Task: estimate the r²SCAN result for a neutral missing titanium atom in Fe1 Ti2 V3 (R-3m) (24 atoms per supercell).
Answer: DOS near E_F (about ±0.4 eV) 1.099 states/eV per atom

Q: What does HSE12s give for Mg substituting for Na (next to 8 Na) in Na5Li3 (Im-3m) (1 in 20)?
A: The DOS near E_F (about ±0.4 eV) is 0.465 states/eV per atom.

Q: What does LDA give for Ta4AlC3 MAX phase?
A: The DOS near E_F (about ±0.4 eV) is 0.310 states/eV per atom.

Task: estimate the SCAN+rVV10 result for Al8Ge (I4/mmm) (remark: doubtful).
Answer: DOS near E_F (about ±0.4 eV) 0.425 states/eV per atom

Task: estimate the BLYP result for lithium incorporated on the copper sublattice in Cu1 Te1 Y2 (P21/m) (1 out of 8).
Answer: DOS near E_F (about ±0.4 eV) 0.769 states/eV per atom

Q: What does HSEsol give for bismuth incorporated on the arsenic sublattice (4-fold site) in As3 Ca2 Mg1 Rh4 (P-4m2) (1 out of 12)?
A: The DOS near E_F (about ±0.4 eV) is 0.337 states/eV per atom.

Task: estimate the r²SCAN result for zinc incorporated on the manganese sublattice (site 1 of 2) in Mn3 Ru1 S6 (R-3) (1 out of 9) (remark: not the ground state).
Answer: DOS near E_F (about ±0.4 eV) 0.382 states/eV per atom, spin polarization P close to the Fermi level 85.32 %, total magnetic moment per cell 28 μ_B and max. atomic spin moment m_s 3.873 μ_B

Task: estimate the r²SCAN result for a sheet of MnCoNiSe3 (remark: doubtful).
Answer: DOS near E_F (about ±0.4 eV) 0.578 states/eV per atom, spin polarization P close to the Fermi level 32.40 % and max. atomic spin moment m_s 3.840 μ_B

Task: estimate the LDA result for In1 Nb12 Sb3 (Pmmm).
Answer: DOS near E_F (about ±0.4 eV) 1.005 states/eV per atom

Task: estimate the PBEsol result for Li1 Mg1 Pd6 Sr6 (C2/m).
Answer: DOS near E_F (about ±0.4 eV) 0.427 states/eV per atom, Hill shear modulus 21.28 GPa, isotropic Young's modulus in the Voigt–Reuss–Hill (VRH) scheme 55.45 GPa, frequency of the highest optical mode at Γ in the computed cell 364.5 cm-1, excess enthalpy over a mechanical mixture of Cmcm Sr3MgPd3 and Cmcm Sr3LiPd3 -0.819 meV atom⁻¹ and polycrystalline Poisson's ratio ν (Hill average) 0.303

Q: What does BEEF-vdW give for B2 ruthenium monosilicide?
A: The DOS near E_F (about ±0.4 eV) is 0.165 states/eV per atom.

Q: What does r²SCAN give for MgPt2Ga (P4/mmm)?
A: The DOS near E_F (about ±0.4 eV) is 0.236 states/eV per atom.

Task: estimate the r2SCAN-L result for a neutral missing palladium atom (11-fold site) in Nb1 Pd5 Zn1 (P4/mmm) (28 atoms per supercell).
Answer: DOS near E_F (about ±0.4 eV) 0.275 states/eV per atom

Q: What does PBEsol give for tin incorporated on the gallium sublattice in Ga6 La1 Y2 (P-31m) (1 out of 18)?
A: The DOS near E_F (about ±0.4 eV) is 0.441 states/eV per atom.

Q: What does r2SCAN-L give for YRhPt2 (P4/mmm)?
A: The DOS near E_F (about ±0.4 eV) is 0.865 states/eV per atom.

Q: What does PBEsol give for neutral antisite hafnium on the titanium sublattice in Ge2 Hf3 Si1 Ti3 (P31m) (27 atoms per supercell)?
A: The DOS near E_F (about ±0.4 eV) is 0.630 states/eV per atom.

Task: estimate the HSEsol result for O1 P1 Ru1 Y1 (P4/nmm).
Answer: DOS near E_F (about ±0.4 eV) 0.210 states/eV per atom

Task: estimate the HSE06 result for Ag substituting for In in PdAu4In2 (Cmmm) (1 in 8).
Answer: DOS near E_F (about ±0.4 eV) 0.294 states/eV per atom

Task: estimate the HSE12s result for B1 Ca1 Pt3 (P-6m2).
Answer: DOS near E_F (about ±0.4 eV) 0.143 states/eV per atom

Q: What does r2SCAN+SOC give for a neutral S-on-Au antisite in AuCu2AlS4 (I-42m) (32-atom cell)?
A: The DOS near E_F (about ±0.4 eV) is 0.588 states/eV per atom.

Task: estimate the HSE12 result for neutral antisite iron on the tantalum sublattice in Fe1 P1 Ta4 (P4/mcc) (24 atoms per supercell).
Answer: DOS near E_F (about ±0.4 eV) 0.420 states/eV per atom, spin polarization P close to the Fermi level 12.02 %, total magnetic moment per cell 12.22 μ_B and max. atomic spin moment m_s 3.336 μ_B

Q: What does PBEsol give for a neutral O vacancy (4-fold site) in LiNb2O4 (Pnnm) (28-atom cell)?
A: The DOS near E_F (about ±0.4 eV) is 0.491 states/eV per atom.

Task: estimate the optB88-vdW result for Au3SnBiSb (Cmcm).
Answer: DOS near E_F (about ±0.4 eV) 0.447 states/eV per atom

Q: What does HSE06 give for As1 Lu1 P3 Te4 Y7 (C2) (middle pair)?
A: The DOS near E_F (about ±0.4 eV) is 0.305 states/eV per atom.